Computed values

Calculations on Pt6Al3In5Si [R3] with r2SCAN yield an E_f of -0.67 eV atom⁻¹. With HSE06, we obtain for CrOsRu₄V₆ [Immm] an E_f of -0.32 eV atom⁻¹. With optPBE-vdW, we obtain for AgGaIn₂Sc₄ [R3̄m] (remark: doubtful: it includes the strain energy of another functional's geometry) an E_f of -0.42 eV atom⁻¹. With SCAN+rVV10, we obtain for ordered Mn₃Si₀.₅Ge₁.₅ [R3m] (remark: doubtful: it includes the strain energy of another functional's geometry) an E_f of -0.12 eV atom⁻¹. Calculations on Ti2Pd2Ag [P4/mbm] with optB88-vdW (remark: doubtful: it includes the strain energy of another functional's geometry) yield an E_f of -0.39 eV atom⁻¹. Calculations on ordered Mg₀.₂₅Cd₀.₁₂₅Hg₀.₆₂₅S [I4̄2m] with r2SCAN yield an E_f of -0.63 eV atom⁻¹. With PBEsol+D3(BJ), we obtain for CsRb2Ag3BiSb [R3m] (remark: doubtful: it includes the strain energy of another functional's geometry) an E_f of -0.20 eV atom⁻¹. With LDA, we obtain for a sheet of GeRhTe3 [R-3] (1 layer) (remark: doubtful: it includes the strain energy of another functional's geometry) an E_f of -0.20 eV atom⁻¹. Calculations on CuIn₄Pt₂ [R3̄m] with r²SCAN+SOC (remark: doubtful: it includes the strain energy of another functional's geometry) yield an E_f of -0.39 eV atom⁻¹. Calculations on CaLa4Te5 [I4/mmm] with LDA (remark: doubtful: it includes the strain energy of another functional's geometry) yield an E_f of -1.62 eV atom⁻¹. Calculations on SbSc₂Te [P4/mmm] with HSE06 (remark: doubtful: it includes the strain energy of another functional's geometry) yield an E_f of -1.23 eV atom⁻¹. Calculations on NaGe6 [Cmcm] with r2SCAN yield an E_f of 0.02 eV atom⁻¹. Calculations on a sheet of NbCo2Te3 [P21/m] (1 layer) with HSE06 (remark: doubtful: it includes the strain energy of another functional's geometry) yield an E_f of -0.38 eV atom⁻¹. With WC, we obtain for CaF₆In [Fm3̄m] (remark: doubtful: it includes the strain energy of another functional's geometry) an E_f of -2.59 eV atom⁻¹. With MS-B86bl, we obtain for EuCdPb [P63mc] (remark: doubtful: it includes the strain energy of another functional's geometry) an E_f of -0.51 eV atom⁻¹. With SevenNet-0 (machine-learned potential), we obtain for AsF₂OSbSr₂Ti₂ [I4mm] an E_f of -2.33 eV atom⁻¹. Calculations on ordered In₀.₄Ga₀.₆As₀.₂Sb₀.₈ [Imm2] with r²SCAN+SOC (remark: doubtful: it includes the strain energy of another functional's geometry) yield an E_f of -0.24 eV atom⁻¹. With r2SCAN, we obtain for AlC₃Mo₂Nb₂ [P6₃/mmc] an E_f of -0.46 eV atom⁻¹. Calculations on NbS₆SnTe₂Zr₂ [Cm] with r²SCAN+D3(BJ) yield an E_f of -1.14 eV atom⁻¹. With MACE-MPA-0+D3(BJ) (machine-learned potential), we obtain for Cd₃O₂S [Cc] an E_f of -0.97 eV atom⁻¹. With PBEsol, we obtain for Nb₃Pt₂Zr₃ [R32] an E_f of -0.52 eV atom⁻¹. Calculations on GeNb₃Ru₃Si₂ [P6̄2m] with AM05 (remark: doubtful: it includes the strain energy of another functional's geometry) yield an E_f of -0.60 eV atom⁻¹. With PET-OMat-S (machine-learned potential), we obtain for Br₄Cs₂I₂Th [I4/mmm] an E_f of -1.86 eV atom⁻¹. With r2SCAN, we obtain for Au₂Rh₆Ti [Immm] an E_f of -0.21 eV atom⁻¹.